Calculated properties

corundum (Al<sub>2</sub>O<sub>3</sub>), pressure: 10 GPa | mBJ | calculated bandgap energy: 8.07 eV; vs lab value: Al2O3 (α, R-3c) at ambient pressure: band gap 8.8 eV (direct)
rutile MgF2 (P42/mnm) | GW (G0W0 from PBE) | calculated bandgap energy: 11.12 eV; vs lab value: optical gap 11.8 eV (single crystal)
Nb<sub>2</sub>SrBaO<sub>6</sub> (No. 225) | GGA-PBE | near-Fermi-level density of states (DOS, window half-width ≈ 0.2 eV): 0.263 states/eV per atom | shear modulus (VRH average): 85.73 GPa | E<sub>VRH</sub>: 220.6 GPa | c<sub>11</sub>: 324.1 GPa | c<sub>12</sub>: 96.19 GPa | c<sub>44</sub>: 70.77 GPa
Ag<sub>5</sub>Sr (No. 191) | GGA-PBEsol | near-Fermi-level density of states (DOS, window half-width ≈ 0.2 eV): 0.408 states/eV per atom | direction-averaged ω<sub>p</sub>: 6.452 eV | ħω_p,ab: 5.496 eV | intraband plasma frequency ω<sub>p</sub> (E ∥ c): 8.030 eV | mean ρ<sub>0</sub> × λ over crystal directions: 11.36 10⁻¹⁶ Ω m² | ρ<sub>0λ</sub> within the basal plane: 14.35 10⁻¹⁶ Ω m²
AuPt (No. 187), (0001) plane strained biaxially by +0.75% | EAM (force field) | cell volume per atom: 17.3 Å^3/atom
Hf<sub>4</sub>S<sub>7</sub>Se (No. 160) | DFT-LDA (remark: doubtful: it includes the strain energy of another functional's geometry) | ΔE<sub>f</sub>: -1.64 eV atom⁻¹
InGaAlP3 (P3m1), -3% biaxial strain in the (0001) plane | GGA-PBE | strain along the (0001) plane normal: 1.542 %
Al<sub>2</sub>Mg<sub>3</sub>N<sub>4</sub> (No. 15), (100) plane strained biaxially by +2% | GGA-PBE | lattice parameter a: 9.776 Å | b: 7.406 Å | c-axis lattice parameter: 5.591 Å | density ρ: 3.001 g/cm³ | mean nearest-neighbor separation: 2.009 Å | shortest bond length from Al to its first coordination sphere: 1.891 Å; vs lab value: unstrained Al2Mg3N4 (hexagonal): density 3.05 g/cm³